Simulation summary

At the MACE-MPA-0 (machine-learned potential) level, Sc2TiO5 in Cmc21 shows a lowest optical phonon at the zone centre (negative if imaginary) of 24.36 cm⁻¹.

According to GGA-PBEsol, CuZr₂Hf in P4/mmm has a lowest optical phonon at the zone centre (negative if imaginary) of 94.30 cm⁻¹, a resistivity from phonons at 300 K (in the basal plane) of 31.99 μΩ cm, a resistivity from phonons at 300 K (along c) of 49.46 μΩ cm, an electron-phonon coupling constant λ of 0.406 and an electrons' mean free path at 300 K of 4.611 nm.

At the HISS level, RhIn2 in Fm-3m shows a lowest optical phonon at the zone centre (negative if imaginary) of 146.2 cm⁻¹.

At the HSEsol level, CuAuBa₂ in R3m shows a lowest optical phonon at the zone centre (negative if imaginary) of 48.22 cm⁻¹.

According to MACE-MPA-0 (machine-learned potential), RhFeBaP₂ in I-4m2 has a lowest optical phonon at the zone centre (negative if imaginary) of 82.30 cm⁻¹.

According to SevenNet-l3i5+D3(BJ) (machine-learned potential), Mo₂WS₅Te in P3m1 has a lowest optical phonon at the zone centre (negative if imaginary) of 17.82 cm⁻¹.

According to HSE06, CsRb2KH4 in P4/mmm (-4.5% biaxial strain in the (001) plane) has a lowest optical phonon at the zone centre (negative if imaginary) of 34.70 cm⁻¹.

According to LDA, InAsS4 in I-4 has a lowest optical phonon at the zone centre (negative if imaginary) of 74.15 cm⁻¹.

At the GGA-PBEsol level, SiGe4C in P3m1 (+1.5% uniaxial strain along [1-100]) shows a lowest optical phonon at the zone centre (negative if imaginary) of 62.36 cm⁻¹.

According to GGA-PBEsol, In₄CuNi in P4/mmm has a lowest optical phonon at the zone centre (negative if imaginary) of 74.49 cm⁻¹, a resistivity from phonons at 300 K (in the basal plane) of 4.918 μΩ cm, a resistivity from phonons at 300 K (along c) of 5.519 μΩ cm, an electron-phonon coupling constant λ of 0.259 and an electrons' mean free path at 300 K of 19.80 nm.

According to r²SCAN, MgPb₃Se₂Te₂ in R3m has a lowest optical phonon at the zone centre (negative if imaginary) of 35.54 cm⁻¹.

At the GGA-PBEsol level, PtNi3Ge2Si2 in Amm2 shows a lowest optical phonon at the zone centre (negative if imaginary) of 89.81 cm⁻¹, an electron-phonon coupling constant λ of 0.293 and an electrons' mean free path at 300 K of 10.34 nm.

According to HSE06, SnLiRbCl₆ in P312 (under biaxial strain of +1.6% in the (0001) plane, other dimensions fixed) has a lowest optical phonon at the zone centre (negative if imaginary) of 43.79 cm⁻¹.

At the r²SCAN level, In₇AsSb₆ in R3m (remark: metallic, and in good metals electrons carry most of the heat; the lattice part leaves out scattering by electrons, so may be too high) shows a lowest optical phonon at the zone centre (negative if imaginary) of 21.11 cm⁻¹, a mean lattice thermal conductivity at 300 K of 10.69 W/(m K), a lattice thermal conductivity across the c axis at 300 K of 11.04 W/(m K), a lattice thermal conductivity along the c axis at 300 K of 9.993 W/(m K) and a mean lattice thermal conductivity at 300 K with a single isotope of each element of 10.74 W/(m K).

At the r²SCAN level, BiScO₄ in C2/c shows a lowest optical phonon at the zone centre (negative if imaginary) of 80.94 cm⁻¹.

At the r2SCAN+D3(BJ)-ATM level, SnTiO₄ in I-4m2 shows a lowest optical phonon at the zone centre (negative if imaginary) of 106.6 cm⁻¹, a mean electronic relative permittivity of 4.823, a long-wavelength refractive index (mean over directions) of 2.196 and a birefringence (extraordinary less ordinary index) of -0.062.

According to r²SCAN, ilmenite-type NaNbO3 in R-3 has a lowest optical phonon at the zone centre (negative if imaginary) of 165.6 cm⁻¹, a mean electronic relative permittivity of 3.746, a long-wavelength refractive index (mean over directions) of 1.935 and a birefringence (extraordinary less ordinary index) of -0.385.

According to MACE-MPA-0 (machine-learned potential), Al₂IrCu₃Ta₂ in P4mm has a lowest optical phonon at the zone centre (negative if imaginary) of 59.34 cm⁻¹.

At the rVV10 level, WZrS2Se2 in P3m1 (+0.8% biaxial strain in the (0001) plane) shows a lowest optical phonon at the zone centre (negative if imaginary) of 19.72 cm⁻¹.

According to GGA-PBEsol, Li3Al in Fm-3m has a lowest optical phonon at the zone centre (negative if imaginary) of 248.9 cm⁻¹.

According to MACE-MPA-0 (machine-learned potential), TiRu3C in Pm-3m (on the lattice of ZrRu3C) has a lowest optical phonon at the zone centre (negative if imaginary) of -76.30 cm⁻¹.

At the SevenNet-0 (machine-learned potential) level, PtLi₂Cs₂O₄ in C2/m shows a lowest optical phonon at the zone centre (negative if imaginary) of 38.81 cm⁻¹.

According to HSE06, HgMn3Se3Te in P3m1 (remark: not the ground state) has a lowest optical phonon at the zone centre (negative if imaginary) of 24.11 cm⁻¹.

At the r²SCAN level, Heusler TiFe2Sn in Fm-3m (+1.8% shear strain between [001] and [110]) shows a lowest optical phonon at the zone centre (negative if imaginary) of 235.8 cm⁻¹.